Simulation summary

Compound & Symmetry & Case & Functional & Remark & Result \\
\hline
beta-PtO2 & Pnnm, no. 58 & F on the O site (F_O), chemical potential limit: equilibrium with host decomposition phases & r2SCAN with HSE06 band edges & further charges may be stable & formation energy with Fermi level at valence band top (charge +1) -0.25 eV; formation energy with Fermi level at valence band top (charge -1) 3.64 eV \\
TbRh2Si2(001) surface & I4/mmm, no. 139 & top layer Tb, then Si & r²SCAN & - & work function 2.75 eV \\
monoclinic ZrO2 & P2_1/c, no. 14 & complex formed by a vacancy on the O sublattice and Ca on the Zr site (V_O–Ca_Zr) & HSE06 & the host may rearrange around Ca_Zr–v_O(+2); a lower state of Ca_Zr–v_O(+2) may be missing; shallow levels aren't counted & highest stable charge 2 e \\
Cu2MgSiS4(001) surface & I-42m, no. 121 & top layer half a layer of Cu, then 2 S & r²SCAN & - & outer atoms move out from slab middle (Cu) -0.99 Å \\
AgMg2InS4 & I-42m, no. 121 & Al on the Mg site (Al_Mg), optimal growth conditions for forming the defect & r2SCAN with HSE06 band edges & further charges may be stable & formation energy with Fermi level at valence band top (charge +1) -1.26 eV; formation energy with Fermi level at valence band top (charge -1) 4.65 eV \\
wolframite-type MgMoO4 & - & C on the O site (C_O), Wyckoff position 4g (0.28, 0.39, 0.06) & HSE06 & - & transition level above valence band (+4/+3) 1.92 eV; transition level below conduction band (+4/+3) 2.03 eV \\
NaBr·2H2O & P2_1/c, no. 14 & Br interstitial (Br_i) & r2SCAN+rVV10 with HSE06 band edges & - & unpaired electrons (charge +1) 0.00; unpaired electrons (charge 0) 1; unpaired electrons (charge -1) 0.00 \\
Heusler Rh2MnGe & Fm-3m, no. 225 & pair of Ge_Mn and Mn_Ge antisite defects, charge: 0 & r²SCAN & - & energy to exchange two nearby atoms 0.98 eV \\
wurtzite BeO & P6_3mc, no. 186 & complex formed by B on the Be site and B on the Be site (B_Be–B_Be) & r²SCAN & the host may rearrange around B_Be–B_Be(-4); B_Be–B_Be(-4) may not be converged; B_Be–B_Be(-6) has rearranged away from the named sites; some electrons of B_Be–B_Be(-6) may be the host's own; B_Be–B_Be(-6) may not be converged & transition level above valence band (-4/-6) 8.27 eV \\
Ca0.65Ba0.35WO4 & C2/c, no. 15 & random solid solution & r²SCAN & - & volume 14.3 Å³/atom \\
Mg2CdTe3 & Cc & (101) surface, ending in Mg2CdTe3 over Mg2CdTe3 & r2SCAN+rVV10 & - & mean surface energy 0.44 J/m²; mean tensile surface stress averaged over directions 0.2 N/m \\
MgSeO3 & Pnma & Cu on Mg's site & r2SCAN with HSE06 band edges & - & unpaired electrons (charge +1) 2; unpaired electrons (charge 0) 1; unpaired electrons (charge -1) 0.00 \\